Simulation summary

Task: estimate the r²SCAN+rVV10 result for a gain peak (mostly the umbrella of CH3 bonded to Si) in the infrared difference spectrum (after less before, reacting groups only, field normal to the surface, 20 cm-1 line width) of the step SiH3CH3(g) → SiH2CH3* + H* (at neighbouring atoms of two dimers in one row (bare Si and bare Ge)) on adsorbate-free Si(001)-(2x1) (2.4 nm² cell) (remark: not checked against measurements; this method's intensities are noisy on Si and Ge, and weak ones by twofold or more; the product may have lower forms).
Answer: per-cell gain in infrared absorption intensity, given as that of one equally tall line 3.8 km/mol

Q: What does r²SCAN+rVV10 give for a gain peak (mostly the C-C stretch of CH bonded to two C and Hf) in the infrared difference spectrum (after less before, reacting groups only, field normal to the surface, 20 cm-1 line width) of the step O-H* + Hf(MeCp)2Me(OMe) → O-Hf(MeCp)2(OMe)* + CH4 on α-cristobalite SiO2(101) with 4.9 single silanols per nm² (1.6 nm² cell) (remark: not checked against measurements; the product may have lower forms)?
A: The per-cell gain in infrared absorption intensity, given as that of one equally tall line is 2.2 km/mol.